Calculated properties

With r²SCAN, we obtain for CaHfO3 (space group Cmcm) a total magnetic moment per atom of 0.0 Bohr magnetons per atom. Calculations on K₂ZnZrSe₃S (space group Pm, monoclinic) with r²SCAN yield a total magnetic moment per atom of 0.0 Bohr magnetons per atom. With r2SCAN+rVV10, we obtain for Ti₂InO (space group P6₃/mmc, hexagonal) a total magnetic moment per atom of 0.0 Bohr magnetons per atom. Calculations on TiS (space group P-6m2) with r²SCAN yield a total magnetic moment per atom of 0.0 Bohr magnetons per atom. Calculations on olivine-type Mg₂SiS₄ with r²SCAN yield a total magnetic moment per atom of 0.0 Bohr magnetons per atom. With HSE06, we obtain for B₄As₃P (space group I4̄2m, tetragonal) a total magnetic moment per atom of 0.0 Bohr magnetons per atom. Calculations on Sr₂HfTiO₆ (space group P2₁/c, monoclinic) with r²SCAN yield a total magnetic moment per atom of 0.0 Bohr magnetons per atom. Calculations on La₃InO₆ (space group P2₁/c, monoclinic) with r²SCAN yield a total magnetic moment per atom of 0.0 Bohr magnetons per atom. Calculations on NaTl2NbO4 (space group Pmn21) with HSE06 yield a total magnetic moment per atom of 0.0 Bohr magnetons per atom. With r²SCAN, we obtain for ScAl(BO3)2 (space group P2/c) a total magnetic moment per atom of 0.0 Bohr magnetons per atom. With r2SCAN+U+rVV10, we obtain for cuprous oxide (Cu₂O) (space group Cccm, orthorhombic) a total magnetic moment per atom of 0.0 Bohr magnetons per atom. With r²SCAN, we obtain for CaCoSi (space group Pnma, orthorhombic) a total magnetic moment per atom of 0.0 Bohr magnetons per atom.